Computed values

We ran PET-OMat-S (machine-learned potential) on the Co$_3$Fe$_4$Pd (110) surface [No. 141] (film 8.1 angstroms in thickness) and found that its surface energy is 1.96 J/m².

We ran LDA (VWN) on Ta substituting for Zr (11-fold site) in Hf2Zr7 [P-62m] (1 in 21) and found that its D(E) averaged from about 0.4 eV below to about 0.4 eV above E$_F$ is 1.241 states/eV per atom.

When the Sc$_3$Se (001) surface [No. 63] (film 8.5 angstroms in thickness) is calculated with r2SCAN, the mean nearest-neighbor separation is 2.763 Å, the geometric slab thickness excluding atomic radii is 7.508 Å and the shortest interatomic distance is 2.729 Å.

When Au substituting for Si in In2Si2O7 [Fd-3m] (1 in 8) is calculated with PBEsol, the cell spin magnetic moment is 0.999 μB and the maximum site-projected spin moment is 0.357 μB.

We ran PET-OMat-S (machine-learned potential) on Mg4PdZn2 [R-3m] (remark: without LO-TO splitting) and found that its maximum zone-center phonon frequency (no LO-TO splitting) is 257 cm^-1.

We ran r2SCAN on the C$_4$Hf$_2$NbTi (11$\bar{2}$0) surface [No. 160] (film 6.4 angstroms in thickness) and found that its D(E) averaged from about 0.2 eV below to about 0.2 eV above E$_F$ is 0.401 states/eV per atom.

We ran PBEsol on the point defect V$_\text{Pt}^{0}$ in AlMg$_3$Pt$_2$Y$_3$ [No. 157] (54-atom supercell, elemental reference states) and found that its defect formation enthalpy ΔH$_f$ is 2.87 eV.

When a neutral F vacancy (site 3 of 3) in SrCuNiF6 [C2] (27-atom cell) is calculated with PBEsol, the cell spin magnetic moment is 8 μB and the maximum site-projected spin moment is 1.695 μB.

We ran PET-OMat-S (machine-learned potential) on Co substituting for Ni in L12 Ni3Sn [Pm-3m] (1 in 24) and found that its ΔE$_{sub}$ is 0.49 eV.

When Pb substituting for Al in RuFeAl2 [Fm-3m] (1 in 16) is calculated with PBEsol (remark: doubtful), the cell spin magnetic moment is 8.646 μB.

We ran r2SCAN on the point defect Hg$_\text{Cu}$ in CuS$_3$SnY [No. 40] (substitution level 1/6) and found that its a-axis lattice constant is 10.30 Å, its unit-cell parameter b is 12.96 Å, its lattice constant c is 4.046 Å, its ⟨d⟩ from the doped site to its 4 NNs is 2.827 Å and its ΔV/V (per-atom volumes) is 1.930 %.

We ran OFR2 on the point defect Ru$_\text{Nb}$ in Nb$_4$O$_5$ [No. 137] (substitution level 1/16) and found that its D(E) averaged from about 0.4 eV below to about 0.4 eV above E$_F$ is 0.286 states/eV per atom.

When the As$_2$La (001) surface [No. 14] (film 20.3 angstroms in thickness) is calculated with PBEsol, the surface energy is 1.03 J/m².

When the point defect V$_\text{S}^{0}$ (site 1 of 8) in a sheet of HfS$_8$TiZr$_2$ (36 atoms per supercell) is calculated with r2SCAN, the thickness between the outermost atoms is 3.076 Å, the average outward relaxation of the first-neighbor shell around the defect is 0.391 Å and the greatest distance moved by any host atom is 0.417 Å.

When the point defect C$_\text{P}$ in NiAs-type AlP [No. 194] (substitution level 1/18) is calculated with r2SCAN, the a-axis lattice constant is 3.562 Å, the lattice constant c is 5.679 Å, the ⟨d⟩ from the doped site to its 6 NNs is 2.173 Å and the ΔV/V (per-atom volumes) is -2.074 %.

We ran r2SCAN on the CoTi$_3$Zn$_2$ (110) surface [No. 123] (film 8.5 angstroms in thickness) and found that its magnetic moment per atom is 0.33 Bohr magnetons per atom.